r2SCAN ΔSCF run on a-In–Ga–Zn–O with cation ratio In:Ga:Zn = 4:2:3, nearest metal to an H on metal at an O vacancy holding two H (charge 0) (remark: not checked against measurements; a learned potential made the glass) finished: In 3d binding energy minus its mean value in the defect-free film (averaged over 8 In sites) = -0.02 eV, lowest In 3d chemical shift from the mean indium binding energy in the defect-free film (8 sites where the atom is indium) = -0.28 eV, In 3d core-level shift (CLS) from the mean In 3d BE of the defect-free film, maximum across the 8 sites that are In = 0.13 eV, site-to-site variation (1σ) in the In 3d core-level shift across the 8 sites where the atom in question is In = 0.13 eV